DFT results

## PdTiS2 (space group P4/mmm)
r2SCAN+rVV10 results
formation energy: -0.9 eV per atom

## MnZrO3 (space group Pnma)
r2SCAN+U results
formation energy: -3.0 eV per atom